Q: What does PBE+D3(BJ) give for a sheet of GaNbS₂Se₂ (Pm) (1-layer) (remark: doubtful)?
A: The work function is 5.54 eV.

Q: What does RPBE give for ordered Hf₀.₂₅Ti₀.₇₅ (100) (Imm2) (9.0 Å thick film) (remark: doubtful: it includes the strain energy of another functional's geometry)?
A: The surface energy is 1.65 J/m².

Q: What does DFT-PBE give for the Te_Cl defect in Mg₂PCl (R3m) (1/7 substitution) (remark: doubtful: the moment doesn't fit the electron count, so bands are partly filled on this k-mesh)?
A: The net spin moment of the cell is 0.556 μB and the largest spin moment on one atom is 0.039 μB.

Q: What does DFT-PBEsol give for Mg₃Zn₄O₇ (Cm)?
A: The lattice constant a is 13.97 Å, the lattice constant b is 3.238 Å, the lattice constant c is 7.907 Å and the β of the conventional cell is 111.9 °.

Task: estimate the PET-OMat-S (machine-learned potential) result for Mo₃RuSi₄ (P6̄m2).
Answer: volume 14.5 Å³ per atom

Task: estimate the HSE06@PBE result for In3AlGaP5 (Cm).
Answer: computed smallest direct gap 1.948 eV

Q: What does DFT-PBEsol give for a neutral O vacancy (site 4 of 4) in Li3Ti8O16 (P-4m2) (27-atom cell)?
A: The mean outward shift of the defect site's first shell of neighbours is 0.066 Å and the largest shift of a host atom is 0.087 Å.

Experimentally, Sn (γ) has a work function of 4.28 eV (photoelectric threshold).
Q: What does DFT-PBEsol give for fcc Sn (111) (16.4 Å thick film)?
A: The work function is 4.15 eV.